Computed values

We ran r²SCAN with HSE06 band edges on selenium on the germanium site (Se(Ge)) in Ag₂BeGeSe₄ (I4̄) (at the chemical potential limit most favorable to the defect) (remark: further charges may be stable) and found that its formation energy for EF in the middle of the band gap is 1.58 eV.
We ran r²SCAN+U on a neutral vacancy on the cobalt sublattice (V(Co)) in BaCo₂(AsO₄)₂ (R3̄) (Co-rich conditions) and found that its formation energy is 3.97 eV.
We ran r²SCAN with HSE06 band edges on interstitial molybdenum (Moᵢ) in diamond cubic Si (Fd3̄m) and found that its zero-phonon line (ZPL) for electron capture at q = +1 is 0.73 eV, its lattice relaxation energy for electron capture by the +1 charge state is 0.08 eV, its avg. phonon energy (e⁻ capture at q = +1) is 38 meV, its lower-bound estimate of the Huang–Rhys parameter S for electron trapping in charge state +1 is 2.1, its classical barrier height Eb for radiationless electron capture at defect charge +1 is 1.30 eV and its emission maximum assuming radiative electron capture by a center of charge +1 is 0.65 eV.
We ran DFT (r2SCAN) on the dilute limit of Al doping in Ti₂CN (P4/mmm) (remark: it replaces Ti; with a chemical potential of -2.06 eV for the replaced atom) and found that its impurity solution energy relative to its pure element is -0.02 eV.